DFT results

| compound | symmetry | system | functional | binding energy (positive if they attract) (Ca_Hf(-2) + N_O(+4) → Ca_Hf–N_O(+2)) [eV] | binding energy (positive if they attract) (Ca_Hf(-2) + N_O(+2) → Ca_Hf–N_O(0)) [eV] | binding energy (positive if they attract) (Ca_Hf(-2) + N_O(0) → Ca_Hf–N_O(-2)) [eV] | binding energy (positive if they attract) (Ca_Hf(-2) + N_O(-1) → Ca_Hf–N_O(-3)) [eV] |
|---|---|---|---|---|---|---|---|
| monoclinic HfO₂ | P2₁/c | N on the O site next to Ca on the Hf site | HSE | 2.70 | 1.45 | 0.13 | -0.79 |